Calculated properties

[r²SCAN] GaAlSb2 (R3m), temperature: 300, carriers: holes, doping: 19: ratio of the best axis's peak power factor with holes at 300 K by AMSET to the worst axis's at that doping = 1.1, peak figure of merit with holes at 300 K for an assumed lattice = 0.68, holes' deformation potential = 3.0 eV, electronic permittivity, as AMSET was given it = 12.5
[r²SCAN] GeSSe (I2_12_12_1), temperature: 300, carriers: holes, doping: 19: ratio of the best axis's peak power factor with holes at 300 K by AMSET to the worst axis's at that doping = 1.7, peak figure of merit with holes at 300 K for an assumed lattice = 0.24, holes' deformation potential = 1.3 eV, electronic permittivity, as AMSET was given it = 6.2